Simulation summary

Se substituting for O in ScOF (P41212) (1 in 16) was studied in HSE06 hybrid DFT, where its substitution energy equals 5.05 eV.
The Sn$_{Rh}$ defect in fcc Rh (1 out of 27) was studied in BEEF-vdW (remark: doubtful: it includes the strain energy of another functional's geometry), where its substitution energy equals -0.65 eV.
The S$_{O}$ defect (site 2 of 2) in trirutile Ta$_{2}$VO$_{6}$ (1 out of 24) was studied in HSE06 hybrid DFT (remark: not the ground state), where its substitution energy equals 4.65 eV.
The Mg$_{V}$ defect in CV$_{2}$ (P$\bar{3}$m1) (1 out of 18) was studied in r2SCAN meta-GGA, where its substitution energy equals 2.40 eV.
Co substituting for Ir (site 2 of 3) in La2Ir5B4 (Fmmm) (1 in 15) was studied in DFT (PBEsol), where its substitution energy equals 0.55 eV.
The Au$_{Ir}$ defect in intermetallic ZrTaIr$_{2}$ (P4/mmm) (1 out of 16) was studied in DFT (PBEsol), where its substitution energy equals 0.93 eV.
Mo substituting for Ta in SbTaO4 (Pnna) (1 in 8) was studied in HSE06 hybrid DFT (remark: doubtful: it includes the strain energy of another functional's geometry), where its substitution energy equals 4.02 eV.
Within HSE06 hybrid DFT, the Mo$_{Ti}$ defect in ordered Zr$_{0.5}$Ti$_{0.5}$TaN$_{2}$ (Pmm2) (1 out of 4) is found to have a substitution energy of 2.78 eV.
Zn substituting for Mg in MgCuSnS4 (Imma) (1 in 4) was studied in r2SCAN+SOC (remark: doubtful: it includes the strain energy of another functional's geometry), where its substitution energy equals 1.67 eV.
The Ir$_{In}$ defect (site 2 of 2) in 3R-InSe (1 out of 14) was studied in r2SCAN+rVV10, where its substitution energy equals 3.13 eV.
Within r2SCAN meta-GGA, the N$_{O}$ defect in PbFCl-type EuOCl (P4/nmm) (1 out of 8) is found to have a substitution energy of 5.00 eV.
Within PET-OMat-S (machine-learned potential), the Na$_{Ba}$ defect (site 2 of 2) in 9R-BaRuO$_{3}$ (1 out of 6) is found to have a substitution energy of 2.94 eV.
The Co$_{Ir}$ defect in ordered Sr$_{0.5}$Ca$_{0.5}$IrSi (P4mm) (1 out of 8) was studied in r2SCAN meta-GGA, where its substitution energy equals 1.16 eV.
The Cl$_{O}$ defect (4-fold site) in RbFeS$_{2}$O$_{8}$ (P$\bar{3}$) (1 out of 24) was studied in DFT (PBEsol) (remark: not the ground state), where its substitution energy equals 1.84 eV.
Within HSE06 hybrid DFT, Ca substituting for Ba in BaNb4O6 (P4/mmm) (1 in 4) (remark: doubtful: it includes the strain energy of another functional's geometry) is found to have a substitution energy of 0.88 eV.
Within optB88-vdW, the Ni$_{Pt}$ defect (next to 5 Al and 7 Pt) in intermetallic Pt$_{5}$Al$_{3}$ (Pbam) (1 out of 20) (remark: doubtful: it includes the strain energy of another functional's geometry) is found to have a substitution energy of 0.45 eV.
Within r2SCAN meta-GGA, the Cu$_{Au}$ defect in nickel gold carbide (Ni$_{3}$AuC) (Pm$\bar{3}$m) (1 out of 8) (remark: doubtful: it includes the strain energy of another functional's geometry) is found to have a substitution energy of -0.01 eV.
Within PET-OMat-S (machine-learned potential), the Ge$_{C}$ defect in rhombohedral graphite (C) (R$\bar{3}$m) (1 out of 50) (remark: doubtful: it includes the strain energy of another functional's geometry) is found to have a substitution energy of 5.71 eV.
The In$_{Ge}$ defect in Ni$_{9}$Ge$_{2}$As (P4/mmm) (1 out of 8) was studied in r2SCAN meta-GGA, where its substitution energy equals 0.76 eV.
Within r2SCAN meta-GGA, the Ru$_{Mg}$ defect in AlB2-type MgB$_{2}$ (1 out of 18) is found to have a substitution energy of -0.57 eV.
The Mn$_{Al}$ defect (next to 8 Al and 4 Ti) in r-TiAl$_{2}$ (1 out of 16) was studied in HSE06 hybrid DFT (remark: doubtful: it includes the strain energy of another functional's geometry), where its substitution energy equals 0.84 eV.
Sn substituting for Ag in B11 TiAg (P4/nmm) (1 in 16) was studied in rMS-RPBEl (remark: doubtful: it includes the strain energy of another functional's geometry), where its substitution energy equals -0.38 eV.
Within DFT (PBEsol), Hf substituting for Ta in Ta2Mo9 (P-1) (1 in 6) is found to have a substitution energy of 0.15 eV.
Within PET-OMAD-S (machine-learned potential), a vanadium-for-Hf substitution in intermetallic HfIrCuAl (F$\bar{4}$3m) (1 out of 8) is found to have a substitution energy of 0.82 eV.
Within r2SCAN meta-GGA, Cd substituting for Zn in Sc3ZnN2 (P63/mmc) (1 in 8) is found to have a substitution energy of -0.11 eV.
The Sr$_{Y}$ defect in intermetallic LaYOs$_{4}$ (F$\bar{4}$3m) (1 out of 4) was studied in HSE06 hybrid DFT, where its substitution energy equals 2.09 eV.
Within PBEsol+D3(BJ)-ATM, the C$_{N}$ defect in molybdenum nitride (MoN) (Pm$\bar{3}$m) (1 out of 12) is found to have a substitution energy of 2.61 eV.
The Sr$_{La}$ defect (site 1 of 2) in intermetallic CaLa$_{2}$Ir (R3m) (1 out of 14) was studied in optB88-vdW (remark: doubtful: it includes the strain energy of another functional's geometry), where its substitution energy equals 0.47 eV.
The Pt$_{Pd}$ defect (site 1 of 2) in intermetallic MgPd$_{2}$Cu (I4/mmm) (1 out of 16) was studied in BEEF-vdW (remark: doubtful: it includes the strain energy of another functional's geometry), where its substitution energy equals -0.12 eV.
The Hf$_{Au}$ defect in purple plague (AuAl$_{2}$) (1 out of 16) was studied in BEEF-vdW (remark: doubtful: it includes the strain energy of another functional's geometry), where its substitution energy equals 2.48 eV.
Within HSE06 hybrid DFT, the As$_{S}$ defect (next to 4 Cd) in ordered Cd$_{0.8}$Zn$_{0.2}$S$_{0.8}$Te$_{0.2}$ (I$\bar{4}$m2) (1 out of 12) (remark: doubtful: it includes the strain energy of another functional's geometry) is found to have a substitution energy of 2.37 eV.
Within rVV10, the Se$_{Sb}$ defect in Ge$_{2}$SbS$_{3}$ (P$\bar{1}$) (1 out of 6) is found to have a substitution energy of 0.68 eV.